Calculated properties

HSE06 gives Y2PSb in P4/mmm (remark: without LO-TO splitting) a highest optical phonon frequency at Γ of 214 1/cm.
r2SCAN predicts that HfSi3CGe3 in Pmm2, No. 25 (remark: without LO-TO splitting) has a highest optical phonon frequency at Γ of 674 1/cm.